Calculated properties

BaAgHgF6 (barium silver mercury fluoride) (P1, No. 1)
functional: r²SCAN shifted to the HSE06 gap
onset of direct absorption at 1 per μm: 3.55 eV
calculated onset above band gap: 0.52 eV
onset of direct absorption at 10 per μm: 5.31 eV
direct absorption at 589 nm: 0.00 per μm
efficiency of an ideal solar cell 0.5 μm thick by direct absorption: 0.6 %

O6 Sb2 Zn1 (P-31m, No. 162)
functional: r²SCAN shifted to the HSE06 gap
onset of direct absorption at 1 per μm: 3.67 eV
calculated onset above band gap: 0.20 eV
onset of direct absorption at 10 per μm: 5.35 eV
direct absorption at 589 nm: 0.00 per μm
efficiency of an ideal solar cell 0.5 μm thick by direct absorption: 0.6 %

As1 Cs1 F3 I1 (C2/m, No. 12)
functional: r²SCAN shifted to the HSE06 gap
onset of direct absorption at 1 per μm: 4.42 eV
calculated onset above band gap: 0.23 eV
onset of direct absorption at 10 per μm: 4.92 eV
direct absorption at 589 nm: 0.00 per μm
efficiency of an ideal solar cell 0.5 μm thick by direct absorption: 0.0 %

Cl2 Na5 Nb1 S4 (Amm2, No. 38)
functional: r²SCAN+rVV10 shifted to the HSE06 gap
onset of direct absorption at 1 per μm: 3.23 eV
calculated onset above band gap: 0.03 eV
onset of direct absorption at 10 per μm: 3.64 eV
direct absorption at 589 nm: 0.00 per μm
efficiency of an ideal solar cell 0.5 μm thick by direct absorption: 2.6 %

CaPb2Cl6 (P42/mnm)
functional: r²SCAN shifted to the HSE06 gap + SOC
onset of direct absorption at 1 per μm: 3.93 eV
calculated onset above band gap: 0.15 eV
onset of direct absorption at 10 per μm: 4.18 eV
direct absorption at 589 nm: 0.00 per μm
efficiency of an ideal solar cell 0.5 μm thick by direct absorption: 0.0 %

Cu1 Dy2 O14 S2 Te2 (P-1, No. 2)
functional: r²SCAN shifted to the HSE06 gap
remark: 4f levels left out
onset of direct absorption at 1 per μm: 4.68 eV
calculated onset above band gap: 0.34 eV
onset of direct absorption at 10 per μm: 6.54 eV
direct absorption at 589 nm: 0.00 per μm
efficiency of an ideal solar cell 0.5 μm thick by direct absorption: 0.0 %

C10H20N2O3 (P1, No. 1)
functional: r²SCAN+rVV10 shifted to the HSE06 gap
onset of direct absorption at 1 per μm: 6.56 eV
calculated onset above band gap: 0.03 eV
onset of direct absorption at 10 per μm: 6.66 eV
direct absorption at 589 nm: 0.00 per μm
efficiency of an ideal solar cell 0.5 μm thick by direct absorption: 0.0 %

Cl3 O10 Se2 Sm5 (C2/m, No. 12)
functional: r²SCAN shifted to the HSE06 gap
remark: 4f levels left out
onset of direct absorption at 1 per μm: 5.61 eV
calculated onset above band gap: 0.29 eV
onset of direct absorption at 10 per μm: 5.93 eV
direct absorption at 589 nm: 0.00 per μm
efficiency of an ideal solar cell 0.5 μm thick by direct absorption: 0.0 %

C11H11ClN2O4 (P2_1, No. 4)
functional: r²SCAN+rVV10 shifted to the HSE06 gap
onset of direct absorption at 1 per μm: 5.17 eV
calculated onset above band gap: 0.23 eV
onset of direct absorption at 10 per μm: 5.34 eV
direct absorption at 589 nm: 0.00 per μm
efficiency of an ideal solar cell 0.5 μm thick by direct absorption: 0.0 %

BaSrTcO4 (barium strontium technetium oxide) (I4mm, No. 107)
functional: r²SCAN shifted to the HSE06 gap
onset of direct absorption at 1 per μm: 3.33 eV
calculated onset above band gap: 0.48 eV
onset of direct absorption at 10 per μm: 3.41 eV
direct absorption at 589 nm: 0.00 per μm
efficiency of an ideal solar cell 0.5 μm thick by direct absorption: 1.8 %

Cs3CmSb2O6 (P-3m1, No. 164)
functional: r²SCAN shifted to the HSE06 gap
onset of direct absorption at 1 per μm: 3.73 eV
calculated onset above band gap: 0.08 eV
onset of direct absorption at 10 per μm: 4.13 eV
direct absorption at 589 nm: 0.00 per μm
efficiency of an ideal solar cell 0.5 μm thick by direct absorption: 0.4 %

Cs1 N1 O1 Ti1 (Pca2_1, No. 29)
functional: r²SCAN shifted to the HSE06 gap
onset of direct absorption at 1 per μm: 4.04 eV
calculated onset above band gap: 0.43 eV
onset of direct absorption at 10 per μm: 4.39 eV
direct absorption at 589 nm: 0.00 per μm
efficiency of an ideal solar cell 0.5 μm thick by direct absorption: 0.1 %